Simulation summary

formula & symmetry & system & functional & remark & substitutional energy [eV] \\
\hline
cubic CaSiO3 perovskite & Pm-3m & Rh substituting for Si, 1 in 8 & HSE06 & doubtful: it includes the strain energy of another functional's geometry & 7.55 \\
tetragonal RbNaMg$_2$P$_2$ & No. 99 & substitutional Ba impurity at the Rb site ($\mathrm{Ba_{Rb}}$), 1 in 8 & SOGGA & doubtful: it includes the strain energy of another functional's geometry & -0.36 \\
tetragonal La$_2$Pd$_4$InSi$_3$ & No. 115 & substitutional Au impurity at the Pd site ($\mathrm{Au_{Pd}}$) (site 3 of 3), 1 in 16 & OFR2 & doubtful: it includes the strain energy of another functional's geometry & 0.41 \\
hexagonal Mg$_4$IrPtSn$_2$ & No. 187 & substitutional Mn impurity at the Ir site ($\mathrm{Mn_{Ir}}$), 1 in 4 & HSE06 & doubtful: it includes the strain energy of another functional's geometry & 2.92 \\
trigonal WMo$_2$S$_5$Te & No. 156 & substitutional Se impurity at the Te site ($\mathrm{Se_{Te}}$), 1 in 7 & SevenNet-0 (machine-learned potential) & doubtful: it includes the strain energy of another functional's geometry & -1.11 \\
cubic V$_7$Ge & No. 200 & substitutional Sn impurity at the Ge site ($\mathrm{Sn_{Ge}}$), 1 in 4 & PBEsol & - & 1.22 \\
hexagonal CaPdNi$_3$B & No. 191 & substitutional Al impurity at the B site ($\mathrm{Al_{B}}$), 1 in 6 & PET-OMat-S (machine-learned potential) & - & 1.28 \\
orthorhombic Sr$_2$CuO$_3$ & No. 71 & substitutional Pt impurity at the Cu site ($\mathrm{Pt_{Cu}}$), 1 in 5 & r2SCAN & - & 0.02 \\
Mg2TiO4 & P4122 & Te substituting for Ti, 1 in 4 & r2SCAN & doubtful: two programs disagree under PBEsol & 8.19 \\
Cu2Sb-type MnAlGe & - & substitutional Ti impurity at the Mn site ($\mathrm{Ti_{Mn}}$), 1 in 8 & r2SCAN+rVV10 & - & -0.46 \\
cubic MgYAu$_2$ & No. 225 & substitutional In impurity at the Mg site ($\mathrm{In_{Mg}}$), 1 in 8 & r2SCAN & - & 0.04 \\
monoclinic Cd$_6$S$_2$Se$_3$Te & No. 8 & substitutional Bi impurity at the Se site ($\mathrm{Bi_{Se}}$) (site 2 of 3), 1 in 9 & PBEsol & doubtful: it includes the strain energy of another functional's geometry & 2.52 \\
orthorhombic Sr$_2$Pt$_4$Zn$_3$Ga & No. 21 & substitutional Cu impurity at the Pt site ($\mathrm{Cu_{Pt}}$) (site 1 of 3), 1 in 12 & PBEsol & - & 1.25 \\
BiInSb2Te6 & Cm & I substituting for Te (site 3 of 6), 1 in 18 & HSE06+D3(BJ) & doubtful: it includes the strain energy of another functional's geometry & -0.17 \\
trigonal TiMo$_3$C$_2$N$_2$ & No. 156 & substitutional P impurity at the C site ($\mathrm{P_{C}}$) (next to 3 Mo and 3 Ti), 1 in 8 & PBEsol & - & 0.10 \\
tetragonal Ti$_4$MoCo$_3$ & No. 123 & substitutional Sc impurity at the Ti site ($\mathrm{Sc_{Ti}}$) (next to 4 Co, 4 Mo and 6 Ti), 1 in 16 & PET-MAD-S 1.6 (machine-learned potential) & - & 0.71 \\
orthorhombic Sr$_5$Ag$_3$ & No. 69 & substitutional Ba impurity at the Sr site ($\mathrm{Ba_{Sr}}$) (4-fold site), 1 in 20 & optB88-vdW & - & 0.10 \\
trigonal InSiTe$_3$ & No. 162 & substitutional Cd impurity at the In site ($\mathrm{Cd_{In}}$), 1 in 6 & HSE06+D3(BJ) & doubtful: it includes the strain energy of another functional's geometry & 0.77 \\
Zn3Se2Te & Imm2 & I substituting for Se, 1 in 10 & HSE06 & doubtful: it includes the strain energy of another functional's geometry & 2.27 \\
fluorite-type PtSn$_2$ & No. 225 & substitutional Fe impurity at the Sn site ($\mathrm{Fe_{Sn}}$), 1 in 16 & r2SCAN & doubtful & 0.68 \\
triclinic Ta$_2$WSnS$_8$ & No. 1 & substitutional Se impurity at the S site ($\mathrm{Se_{S}}$) (site 4 of 8), 1 in 16 & r2SCAN+rVV10 & doubtful: it includes the strain energy of another functional's geometry & 0.41 \\
tetragonal BaNiSnGe$_2$ & No. 107 & substitutional Co impurity at the Ni site ($\mathrm{Co_{Ni}}$), 1 in 5 & PBEsol & - & 0.45 \\
low-temperature triclinic IrTe$_2$ & - & substitutional Sb impurity at the Te site ($\mathrm{Sb_{Te}}$) (site 3 of 5), 1 in 30 & r2SCAN+SOC & doubtful: it includes the strain energy of another functional's geometry & 0.24 \\
B2 NiAl & - & substitutional Ru impurity at the Ni site ($\mathrm{Ru_{Ni}}$), 1 in 16 & PET-OMat-S (machine-learned potential) & - & 0.04 \\
hexagonal TiMoCN & No. 186 & substitutional S impurity at the N site ($\mathrm{S_{N}}$), 1 in 8 & PBEsol & - & 0.90 \\
NbWIr6 & P-6m2 & Mn substituting for W, 1 in 6 & r2SCAN+rVV10 & doubtful: it includes the strain energy of another functional's geometry & 0.49 \\
monoclinic NiV$_2$Se$_6$ & No. 12 & substitutional Sn impurity at the vanadium site ($\mathrm{Sn_{V}}$), 1 in 6 & MS-B86bl & doubtful: it includes the strain energy of another functional's geometry & 2.75 \\
B20 CoSi & No. 198 & substitutional Mn impurity at the Si site ($\mathrm{Mn_{Si}}$), 1 in 16 & r2SCAN+rVV10 & - & 1.12 \\
hexagonal SrPd$_6$Si$_4$ & No. 187 & substitutional Ag impurity at the Pd site ($\mathrm{Ag_{Pd}}$) (12-fold site), 1 in 18 & PBEsol & - & 1.42 \\
CuInSSe & I212121 & Pb substituting for Cu, 1 in 8 & optB88-vdW & doubtful: it includes the strain energy of another functional's geometry & 1.02 \\
monoclinic BaAu$_3$Ge & No. 12 & substitutional Al impurity at the Ge site ($\mathrm{Al_{Ge}}$), 1 in 6 & r2SCAN & - & -0.57 \\
CuSbTe & P213 & S substituting for Te, 1 in 8 & PBEsol & - & -0.12 \\